| compound | system | theory | remark | result |
|---|---|---|---|---|
| H-precovered InN(0001) | reaction GaH(g) → GaH* (adsorption of a growth species), three-quarters of the surface atoms H-terminated, A = 1.30 nm² per cell | HSE06-D3(BJ)//r2SCAN+rVV10 | not checked against measurements | adsorption energy E<sub>ad</sub> (more negative means stronger binding) -2.58 eV |
| one Ar atom on free-standing monolayer 1H-WSe2 with one Se vacancy in the upper face | - | r2SCAN+rVV10 | r2SCAN+rVV10 missed its lab check on the few such cases measured | adsorption energy in the physisorption well on the upper side, negative if bound -0.091 eV |
| one CO molecule on free-standing monolayer 1H-MoS2 with a hole of one ring (three Mo and three S columns) | - | r2SCAN+rVV10 | r2SCAN+rVV10 missed its lab check on the few such cases measured; the empty sheet may be in a higher spin state; the molecule can also react with the sheet | E(physisorbed system) − E(clean surface) − E(free adsorbate) -0.130 eV |
| atomic F on the Si-terminated C49-TiSi2(021) surface | axes a < c < b, 1.2 F atoms/nm², most stable site | RPBE on rescaled rev-vdW-DF2 geometries | the same calculation in rev-vdW-DF2 missed its lab check on pure metals; the real surface would probably be partly covered by its own adatoms | ΔE<sub>ads</sub>(F) referenced to HF(g) − ½ H<sub>2</sub>(g), exothermic negative -1.00 eV |
| atomic O on the Ru(10-11) surface | 1.5 O atoms/nm², most stable site | rev-vdW-DF2 | this method missed its lab check on pure metals | ΔE<sub>ads</sub> for H<sub>2</sub>O(g) + * → O* + H<sub>2</sub>(g) (negative if exothermic) -0.68 eV |
| atomic P on the Ti(0001) surface | 1.9 P atoms/nm², most stable site | BEEF-vdW on rescaled rev-vdW-DF2 geometries | the same calculation in rev-vdW-DF2 missed its lab check on pure metals; magnetic, but relaxed without spin | ΔE_P = E(P*) + (3/2) E(H<sub>2</sub>, gas) − E(*) − E(PH<sub>3</sub>, gas) -2.24 eV |
| one HF molecule on an unsupported monolayer of h-BN perforated by an 16-atom pore with the four-ring pyrene geometry and 10 singly H-capped rim atoms | relaxed defect has inequivalent sides, one taken as the top | RPBE-D3(0) on r2SCAN+rVV10 geometries | r2SCAN+rVV10 missed its lab check on the few such cases measured | adsorption energy (in its physisorption well on the way out below, negative if bound) -0.314 eV; adsorption energy (in its physisorption well on the upper side on the way in, negative if bound) -0.266 eV |